Simulation summary

Within MACE-MPA-0 (machine-learned potential), AgMgSrZn in R3m is found to have a bulk modulus of 28 GPa.
Within PBE0+SOC, BaCsF3 in R3c is found to have a bulk modulus of 30 GPa.
Within PBEsol, NV2Zr in P4/nmm is found to have a bulk modulus of 220 GPa.
Al2SSe2 in C2/m was studied in PBEsol, where its bulk modulus equals 52 GPa.
Within PET-OMat-S (machine-learned potential), CdSnSr in P63mc is found to have a bulk modulus of 37 GPa.
RuPt3 in Pmmm was studied in PBEsol, where its bulk modulus equals 305 GPa.
Within PET-MAD-S 1.6+D3(BJ) (machine-learned potential), BrHISc in P63mc is found to have a bulk modulus of 33 GPa.
Within PET-OMat-S (machine-learned potential), Nb2Si2Ta in P4/mbm is found to have a bulk modulus of 196 GPa.
Within PET-OMat-S (machine-learned potential), ordered Ga0.5Al0.5P0.25Sb0.25As0.5 in Fmm2 is found to have a bulk modulus of 62 GPa.
Within PBEsol, NOTi4 in P2/m is found to have a bulk modulus of 193 GPa.
Within MACE-MPA-0 (machine-learned potential), ordered Mg0.25Hg0.75O in I4/mmm is found to have a bulk modulus of 103 GPa.
Within r2SCAN+D3(BJ), S4VZr in P2/m is found to have a bulk modulus of 39 GPa.
ordered Mg0.5Cd0.25Hg0.25S0.25Se0.75 in Amm2 was studied in MACE-MPA-0 (machine-learned potential), where its bulk modulus equals 43 GPa.
PRu2SiSr in I4mm was studied in PBEsol, where its bulk modulus equals 95 GPa.
ordered Cs0.25K0.25Rb0.5BrF in Amm2 was studied in PBEsol, where its bulk modulus equals 21 GPa.
P4V in C2/m was studied in PBEsol, where its bulk modulus equals 133 GPa.